First-principles data

Within G0W0@ωB97X-D3(BJ)//ωB97X-D3(BJ), gaseous SiOBr (name: bromooxosilicon) (remark: not checked against measurements) is found to have a binding energy of the occupied level numbered 1 from the HOMO, degenerate sets counted once of 10.1 eV, a binding energy of the occupied level numbered 2 from the HOMO, degenerate sets counted once of 11.4 eV, a binding energy of the occupied level numbered 3 from the HOMO, degenerate sets counted once of 11.7 eV, a binding energy of the occupied level numbered 4 from the HOMO, degenerate sets counted once of 11.8 eV, a binding energy of the occupied level numbered 5 from the HOMO, degenerate sets counted once of 12.6 eV and a binding energy of the occupied level numbered 6 from the HOMO, degenerate sets counted once of 12.9 eV.
gaseous CoCp2 (name: bis(cyclopentadienyl)cobalt) was studied in G0W0@ωB97X-D3(BJ)//ωB97X-D3(BJ) (remark: not checked against measurements; a ground state's spin is unsure), where its binding energy of the occupied level numbered 1 from the HOMO, degenerate sets counted once equals 5.8 eV, its binding energy of the occupied level numbered 2 from the HOMO, degenerate sets counted once equals 7.1 eV, its binding energy of the occupied level numbered 3 from the HOMO, degenerate sets counted once equals 7.8 eV, its binding energy of the occupied level numbered 4 from the HOMO, degenerate sets counted once equals 8.1 eV, its binding energy of the occupied level numbered 5 from the HOMO, degenerate sets counted once equals 8.8 eV and its binding energy of the occupied level numbered 6 from the HOMO, degenerate sets counted once equals 8.9 eV.
Within G0W0@ωB97X-D3(BJ)//ωB97X-D3(BJ), gaseous Pd(OH)(Me-amd) (name: (N,N'-dimethylacetamidinato)(hydroxo)palladium) (remark: not checked against measurements) is found to have a binding energy of the occupied level numbered 1 from the HOMO, degenerate sets counted once of 8.1 eV, a binding energy of the occupied level numbered 2 from the HOMO, degenerate sets counted once of 8.4 eV, a binding energy of the occupied level numbered 3 from the HOMO, degenerate sets counted once of 9.0 eV, a binding energy of the occupied level numbered 4 from the HOMO, degenerate sets counted once of 10.0 eV, a binding energy of the occupied level numbered 5 from the HOMO, degenerate sets counted once of 10.4 eV and a binding energy of the occupied level numbered 6 from the HOMO, degenerate sets counted once of 11.1 eV.
gaseous FeCp(NH2) (name: amido(cyclopentadienyl)iron) was studied in G0W0@ωB97X-D3(BJ)//ωB97X-D3(BJ) (remark: not checked against measurements), where its binding energy of the occupied level numbered 1 from the HOMO, degenerate sets counted once equals 7.7 eV, its binding energy of the occupied level numbered 2 from the HOMO, degenerate sets counted once equals 7.8 eV, its binding energy of the occupied level numbered 3 from the HOMO, degenerate sets counted once equals 8.3 eV, its binding energy of the occupied level numbered 4 from the HOMO, degenerate sets counted once equals 8.6 eV, its binding energy of the occupied level numbered 5 from the HOMO, degenerate sets counted once equals 9.0 eV and its binding energy of the occupied level numbered 6 from the HOMO, degenerate sets counted once equals 9.1 eV.
Within G0W0@ωB97X-D3(BJ)//ωB97X-D3(BJ), gaseous Mo(O)EtCl (name: chloro(ethyl)oxomolybdenum) (remark: not checked against measurements; a ground state's spin is unsure) is found to have a binding energy of the occupied level numbered 1 from the HOMO, degenerate sets counted once of 7.6 eV, a binding energy of the occupied level numbered 2 from the HOMO, degenerate sets counted once of 10.3 eV, a binding energy of the occupied level numbered 3 from the HOMO, degenerate sets counted once of 11.6 eV, a binding energy of the occupied level numbered 4 from the HOMO, degenerate sets counted once of 11.8 eV, a binding energy of the occupied level numbered 5 from the HOMO, degenerate sets counted once of 12.3 eV and a binding energy of the occupied level numbered 6 from the HOMO, degenerate sets counted once of 13.2 eV.
gaseous Fe(allyl)2 (name: bis(allyl)iron) was studied in G0W0@ωB97X-D3(BJ)//ωB97X-D3(BJ) (remark: not checked against measurements), where its binding energy of the occupied level numbered 1 from the HOMO, degenerate sets counted once equals 7.0 eV, its binding energy of the occupied level numbered 2 from the HOMO, degenerate sets counted once equals 7.2 eV, its binding energy of the occupied level numbered 3 from the HOMO, degenerate sets counted once equals 7.9 eV, its binding energy of the occupied level numbered 4 from the HOMO, degenerate sets counted once equals 8.3 eV, its binding energy of the occupied level numbered 5 from the HOMO, degenerate sets counted once equals 8.6 eV and its binding energy of the occupied level numbered 6 from the HOMO, degenerate sets counted once equals 8.6 eV.
Within G0W0@ωB97X-D3(BJ)//ωB97X-D3(BJ), gaseous GaF3 (name: gallium trifluoride) is found to have a binding energy of the occupied level numbered 1 from the HOMO, degenerate sets counted once of 15.3 eV.
Within G0W0@ωB97X-D3(BJ)//ωB97X-D3(BJ), gaseous RhF4 (name: rhodium tetrafluoride) (remark: not checked against measurements) is found to have a binding energy of the occupied level numbered 1 from the HOMO, degenerate sets counted once of 13.1 eV, a binding energy of the occupied level numbered 2 from the HOMO, degenerate sets counted once of 14.0 eV, a binding energy of the occupied level numbered 3 from the HOMO, degenerate sets counted once of 14.1 eV, a binding energy of the occupied level numbered 4 from the HOMO, degenerate sets counted once of 14.4 eV, a binding energy of the occupied level numbered 5 from the HOMO, degenerate sets counted once of 15.1 eV and a binding energy of the occupied level numbered 6 from the HOMO, degenerate sets counted once of 15.2 eV.
Within G0W0@ωB97X-D3(BJ)//ωB97X-D3(BJ), gaseous SiH2MeCl (name: chloro(methyl)silane) is found to have a binding energy of the occupied level numbered 1 from the HOMO, degenerate sets counted once of 11.4 eV, a binding energy of the occupied level numbered 2 from the HOMO, degenerate sets counted once of 11.6 eV, a binding energy of the occupied level numbered 3 from the HOMO, degenerate sets counted once of 13.0 eV, a binding energy of the occupied level numbered 4 from the HOMO, degenerate sets counted once of 13.3 eV, a binding energy of the occupied level numbered 5 from the HOMO, degenerate sets counted once of 13.4 eV and a binding energy of the occupied level numbered 6 from the HOMO, degenerate sets counted once of 15.0 eV.
Within G0W0@ωB97X-D3(BJ)//ωB97X-D3(BJ), gaseous FeS2 (name: iron disulfide) (remark: not checked against measurements; a ground state's spin is unsure; spin-contaminated) is found to have a binding energy of the occupied level numbered 1 from the HOMO, degenerate sets counted once of 9.7 eV, a binding energy of the occupied level numbered 2 from the HOMO, degenerate sets counted once of 9.8 eV, a binding energy of the occupied level numbered 3 from the HOMO, degenerate sets counted once of 10.3 eV, a binding energy of the occupied level numbered 4 from the HOMO, degenerate sets counted once of 10.5 eV, a binding energy of the occupied level numbered 5 from the HOMO, degenerate sets counted once of 10.9 eV and a binding energy of the occupied level numbered 6 from the HOMO, degenerate sets counted once of 11.1 eV.
gaseous Fe(chd)(CO)2 (name: dicarbonyl(1,3-cyclohexadiene)iron) was studied in G0W0@ωB97X-D3(BJ)//ωB97X-D3(BJ) (remark: not checked against measurements; a ground state's spin is unsure), where its binding energy of the occupied level numbered 1 from the HOMO, degenerate sets counted once equals 7.8 eV, its binding energy of the occupied level numbered 2 from the HOMO, degenerate sets counted once equals 8.0 eV, its binding energy of the occupied level numbered 3 from the HOMO, degenerate sets counted once equals 8.2 eV, its binding energy of the occupied level numbered 4 from the HOMO, degenerate sets counted once equals 8.3 eV, its binding energy of the occupied level numbered 5 from the HOMO, degenerate sets counted once equals 8.7 eV and its binding energy of the occupied level numbered 6 from the HOMO, degenerate sets counted once equals 11.2 eV.
gaseous BMe2(NH3) (name: amminedimethylboron) was studied in G0W0@ωB97X-D3(BJ)//ωB97X-D3(BJ) (remark: not checked against measurements), where its binding energy of the occupied level numbered 1 from the HOMO, degenerate sets counted once equals 5.5 eV, its binding energy of the occupied level numbered 2 from the HOMO, degenerate sets counted once equals 10.5 eV, its binding energy of the occupied level numbered 3 from the HOMO, degenerate sets counted once equals 11.7 eV, its binding energy of the occupied level numbered 4 from the HOMO, degenerate sets counted once equals 12.9 eV, its binding energy of the occupied level numbered 5 from the HOMO, degenerate sets counted once equals 13.3 eV and its binding energy of the occupied level numbered 6 from the HOMO, degenerate sets counted once equals 13.7 eV.
gaseous Rh(C5Me5)(cod) (name: (1,5-cyclooctadiene)(pentamethylcyclopentadienyl)rhodium) was studied in G0W0@ωB97X-D3(BJ)//ωB97X-D3(BJ) (remark: not checked against measurements), where its binding energy of the occupied level numbered 1 from the HOMO, degenerate sets counted once equals 6.5 eV, its binding energy of the occupied level numbered 2 from the HOMO, degenerate sets counted once equals 7.5 eV, its binding energy of the occupied level numbered 3 from the HOMO, degenerate sets counted once equals 7.9 eV, its binding energy of the occupied level numbered 4 from the HOMO, degenerate sets counted once equals 7.9 eV, its binding energy of the occupied level numbered 5 from the HOMO, degenerate sets counted once equals 8.4 eV and its binding energy of the occupied level numbered 6 from the HOMO, degenerate sets counted once equals 9.1 eV.
Within G0W0@ωB97X-D3(BJ)//ωB97X-D3(BJ), gaseous TaCl3Br2 (name: dibromotrichlorotantalum) (remark: not checked against measurements) is found to have a binding energy of the occupied level numbered 1 from the HOMO, degenerate sets counted once of 10.9 eV, a binding energy of the occupied level numbered 2 from the HOMO, degenerate sets counted once of 11.3 eV, a binding energy of the occupied level numbered 3 from the HOMO, degenerate sets counted once of 11.5 eV, a binding energy of the occupied level numbered 4 from the HOMO, degenerate sets counted once of 11.6 eV, a binding energy of the occupied level numbered 5 from the HOMO, degenerate sets counted once of 11.7 eV and a binding energy of the occupied level numbered 6 from the HOMO, degenerate sets counted once of 12.5 eV.
gaseous BeCl (name: beryllium monochloride) was studied in G0W0@ωB97X-D3(BJ)//ωB97X-D3(BJ) (remark: not checked against measurements), where its binding energy of the occupied level numbered 1 from the HOMO, degenerate sets counted once equals 8.9 eV, its binding energy of the occupied level numbered 2 from the HOMO, degenerate sets counted once equals 12.5 eV, its binding energy of the occupied level numbered 3 from the HOMO, degenerate sets counted once equals 14.4 eV and its binding energy of the occupied level numbered 4 from the HOMO, degenerate sets counted once equals 25.2 eV.
Within G0W0@ωB97X-D3(BJ)//ωB97X-D3(BJ), gaseous MoO2Cl(NH2) (name: amidochlorodioxomolybdenum) (remark: not checked against measurements) is found to have a binding energy of the occupied level numbered 1 from the HOMO, degenerate sets counted once of 11.1 eV, a binding energy of the occupied level numbered 2 from the HOMO, degenerate sets counted once of 11.7 eV, a binding energy of the occupied level numbered 3 from the HOMO, degenerate sets counted once of 12.0 eV, a binding energy of the occupied level numbered 4 from the HOMO, degenerate sets counted once of 12.0 eV, a binding energy of the occupied level numbered 5 from the HOMO, degenerate sets counted once of 12.6 eV and a binding energy of the occupied level numbered 6 from the HOMO, degenerate sets counted once of 13.5 eV.
Within G0W0@ωB97X-D3(BJ)//ωB97X-D3(BJ), gaseous SeCl(OtBu) (name: (tert-butoxo)chloroselenium) is found to have a binding energy of the occupied level numbered 1 from the HOMO, degenerate sets counted once of 8.8 eV, a binding energy of the occupied level numbered 2 from the HOMO, degenerate sets counted once of 10.8 eV, a binding energy of the occupied level numbered 3 from the HOMO, degenerate sets counted once of 11.3 eV, a binding energy of the occupied level numbered 4 from the HOMO, degenerate sets counted once of 12.0 eV, a binding energy of the occupied level numbered 5 from the HOMO, degenerate sets counted once of 12.4 eV and a binding energy of the occupied level numbered 6 from the HOMO, degenerate sets counted once of 12.7 eV.
gaseous Fe(NO) (name: nitrosyliron) was studied in G0W0@ωB97X-D3(BJ)//ωB97X-D3(BJ) (remark: not checked against measurements; a ground state's spin is unsure; spin-contaminated), where its binding energy of the occupied level numbered 1 from the HOMO, degenerate sets counted once equals 7.4 eV, its binding energy of the occupied level numbered 2 from the HOMO, degenerate sets counted once equals 8.9 eV, its binding energy of the occupied level numbered 3 from the HOMO, degenerate sets counted once equals 9.1 eV, its binding energy of the occupied level numbered 4 from the HOMO, degenerate sets counted once equals 11.6 eV, its binding energy of the occupied level numbered 5 from the HOMO, degenerate sets counted once equals 12.2 eV and its binding energy of the occupied level numbered 6 from the HOMO, degenerate sets counted once equals 12.6 eV.
Within G0W0@ωB97X-D3(BJ)//ωB97X-D3(BJ), gaseous BMe2(OAc) (name: (acetato)dimethylborane) is found to have a binding energy of the occupied level numbered 1 from the HOMO, degenerate sets counted once of 11.0 eV, a binding energy of the occupied level numbered 2 from the HOMO, degenerate sets counted once of 11.8 eV, a binding energy of the occupied level numbered 3 from the HOMO, degenerate sets counted once of 12.0 eV, a binding energy of the occupied level numbered 4 from the HOMO, degenerate sets counted once of 12.3 eV, a binding energy of the occupied level numbered 5 from the HOMO, degenerate sets counted once of 13.3 eV and a binding energy of the occupied level numbered 6 from the HOMO, degenerate sets counted once of 13.9 eV.
gaseous GeH(OH)3 (name: trihydroxygermane) was studied in G0W0@ωB97X-D3(BJ)//ωB97X-D3(BJ), where its binding energy of the occupied level numbered 1 from the HOMO, degenerate sets counted once equals 12.0 eV, its binding energy of the occupied level numbered 2 from the HOMO, degenerate sets counted once equals 12.4 eV, its binding energy of the occupied level numbered 3 from the HOMO, degenerate sets counted once equals 13.1 eV, its binding energy of the occupied level numbered 4 from the HOMO, degenerate sets counted once equals 13.5 eV, its binding energy of the occupied level numbered 5 from the HOMO, degenerate sets counted once equals 14.4 eV and its binding energy of the occupied level numbered 6 from the HOMO, degenerate sets counted once equals 14.8 eV.
Within G0W0@ωB97X-D3(BJ)//ωB97X-D3(BJ), gaseous Ti(NCO)(OMe)3 (name: (isocyanato)trimethoxotitanium) (remark: not checked against measurements) is found to have a binding energy of the occupied level numbered 1 from the HOMO, degenerate sets counted once of 10.2 eV, a binding energy of the occupied level numbered 2 from the HOMO, degenerate sets counted once of 10.9 eV, a binding energy of the occupied level numbered 3 from the HOMO, degenerate sets counted once of 11.3 eV, a binding energy of the occupied level numbered 4 from the HOMO, degenerate sets counted once of 11.8 eV, a binding energy of the occupied level numbered 5 from the HOMO, degenerate sets counted once of 15.0 eV and a binding energy of the occupied level numbered 6 from the HOMO, degenerate sets counted once of 15.4 eV.
Within G0W0@ωB97X-D3(BJ)//ωB97X-D3(BJ), gaseous AlF3(PMe3) (name: trifluoro(trimethylphosphine)aluminium) is found to have a binding energy of the occupied level numbered 1 from the HOMO, degenerate sets counted once of 11.0 eV.
Within G0W0@ωB97X-D3(BJ)//ωB97X-D3(BJ), gaseous AlMe2(OPh) (name: dimethyl(phenoxo)aluminium) is found to have a binding energy of the occupied level numbered 1 from the HOMO, degenerate sets counted once of 8.3 eV.
Within G0W0@ωB97X-D3(BJ)//ωB97X-D3(BJ), gaseous InH2(OiPr) (name: dihydrido(isopropoxo)indium) is found to have a binding energy of the occupied level numbered 1 from the HOMO, degenerate sets counted once of 9.6 eV.